Simulation summary

HSE06 gives a Si atom (bonded to 1 H at 1.46 Å, 1 O at 1.66 Å and 2 Si at 2.37 to 2.38 Å; bonded to the added H; 2.6 Å into the Si from the interface) at a regular Si-Si bond with added H and Cl (charge 0; 1.0 Å into the Si from the interface) in a stack of Si(001) with an overlayer of SiO2 (model 2) (remark: one small model of the interface) a ground-state Si partial charge from intrinsic atomic orbitals of 0.68 e.